First-principles data

Q: What does HSE06 ΔSCF on r2SCAN+rVV10 geometries give for a C atom (in C4H8O; bonded to H, O and C, and to C of the surface) of reacted butanal (turned into C5H11O (with CH3 from the slab, on Si)) on amorphous SiO₂ bearing 4.1 silicon-bound CH₃ groups per square nanometer (coverage = 0.69/nm2) (remark: not checked against measurements; one small patch, and a learned potential made the glass; other products may be lower)?
A: The core-level C 1s binding-energy shift (relative to C bonded to H, O and C in gaseous butanal) is -2.69 eV.

Task: estimate the HSE06 ΔSCF on r2SCAN+rVV10 geometries result for a C atom (in C11H24HfN3; bonded to H, 2 C and Hf; one of 5 alike) of reacted HfCp(NMe2)3 (split into C9H17HfN2 (on O) and C2H7N (with H from the slab, with no bond to the surface)) on a-HfO₂ functionalized with OH at 6.7 groups/nm² (coverage = 0.84/nm2) (remark: not checked against measurements; one small patch, and a learned potential made the glass; other products may be lower).
Answer: C 1s core-level shift with respect to C bound to H, 2 C and Hf in gas-phase CpHf(NMe2)3 -1.67 eV

Q: What does RPBE ΔSCF on r2SCAN+rVV10 geometries give for a C atom (bonded to H, O and 2 C) of intact adsorbed iPrOH on (2×2)-O/Ru(0001) (0.25 ML, hcp hollow) (coverage = 0.99/nm2) (remark: not checked against measurements)?
A: The core-level C 1s binding-energy shift (relative to C bonded to H, O and 2 C in gaseous iPrOH, after adding the adsorbate-free surface's work function) is -0.72 eV.